First-principles data

Formula  Space group  Case  Theory  Result
NbC  Fm3̄m  vacancy-assisted Sb migration, on C's site, paired with a vacancy of C  r2SCAN meta-GGA  Q_Bader(Sb), lowest-energy state -0.71 e; magnetic moment of Sb in the lowest-energy state 0 μB; defect relaxation volume in the ground state 20.1 Å3; shortest Sb–Nb interatomic distance in the most stable configuration 2.53 Å; shortest Sb–C interatomic distance in the most stable configuration 3.16 Å
TaN  P6̄m2  Sbᵢ migration  r2SCAN meta-GGA  QTAIM (Bader) net atomic charge of Sb at the saddle point 0.21 e; Sb magnetic moment at the saddle point 0 μB; relaxation volume ΔV_rel at the transition state 32.6 Å3; nearest antimony-nitrogen distance at the transition state 2.04 Å; nearest antimony-tantalum distance at the transition state 2.37 Å
Cu  Fm3̄m  Sb substitutional (SbCu)  r2SCAN meta-GGA  QTAIM atomic charge q(Sb) 0.12 e; atomic magnetic moment of antimony 0 μB; relaxation volume ΔV_rel 11.7 Å3; closest Sb-Cu contact 2.62 Å
HfN  Fm3̄m  vacancy-assisted Sb migration, on N's site, paired with a vacancy of N  r2SCAN meta-GGA  QTAIM (Bader) net atomic charge of Sb at the saddle point -1.49 e; Sb magnetic moment at the saddle point 0 μB; relaxation volume ΔV_rel at the transition state 31.5 Å3; nearest antimony-hafnium distance at the transition state 2.52 Å; nearest antimony-nitrogen distance at the transition state 3.03 Å